Simulation summary

Compound  Symmetry  Case  Theory  Result
CaMg3Zn2P4  P-3m1, No. 164  -  r2SCAN meta-GGA  volume 19.1 Å³ per atom
HfTaMoSe6  P-1, No. 2  -  r2SCAN+rVV10  computed band gap 0.15 eV
HfSb  P213, No. 198  -  r2SCAN meta-GGA  net moment 0.00 μB per atom
C20H2O10N20Se18  P-1, No. 2  -  HSE06+D3  volume 16.1 Å³ per atom
Ge2ON2  Pnnm  -  r2SCAN meta-GGA  bulk modulus 47 GPa
Ti3NiCu2  P-3m1  -  DFT (PBEsol)  bulk modulus 156 GPa
Ti3Mn4Al  Im-3m, No. 229  double counting: fixed, bands: pbesol, kelvin: 600  PBEsol+DMFT at 600 K with a fixed double counting, paramagnetic  paramagnet's gap by DMFT 0.0 eV; mass enhancement by DMFT 1.98; electronic heat capacity coefficient γ by DMFT, per formula unit 56.5 mJ/(mol K²); paramagnet's largest lasting local moment along one axis by DMFT 0.86 μB; largest instantaneous local moment along one axis by DMFT 2.09 μB
Sr2AlIrS5  Pca21, No. 29  -  r2SCAN meta-GGA  density 4.76 g/cm³; energy above competing phases 101 meV/atom; cohesive energy 4.75 eV/atom
BiSc2Se5  C2/m, No. 12  -  r2SCAN+rVV10  computed band gap 1.36 eV
V7Mn8Si  R-3m, No. 166  -  r2SCAN meta-GGA  net moment 0.34 μB per atom
Cs12Ag2S5  I4/mmm, No. 139  -  r2SCAN meta-GGA  net moment 0.00 μB per atom
Hg3Cd4Te6I2  Cm, No. 8  (310) surface  r2SCAN+rVV10  surface energy 0.27 J/m²